Calculated properties

DFT-r2SCAN predicts that TlGdCu2F8 in I422 has a theoretical min. direct gap of 1.88 eV and a theoretical SOC-corrected band gap of 1.83 eV.
DFT-r2SCAN gives Li3HoSb2 in P-3m1 a mean atoms-in-molecules (AIM) basin volume for Li of 3.8 Å³, a mean atoms-in-molecules (AIM) basin volume for Ho of 18.3 Å³ and a mean atoms-in-molecules (AIM) basin volume for Sb of 48.4 Å³.
DFT-r2SCAN gives Ta4Nb3Mo4 in C2/m a Fermi-level DOS including spin-orbit effects of 0.84 per eV per atom.
DFT-r2SCAN gives KLu2CuS4 in Cmcm an electron effective mass along the a axis of 0.29 m_0, an effective electron mass in the b direction of 1.0 m_0 and an electron effective mass along c of 2.9 m_0.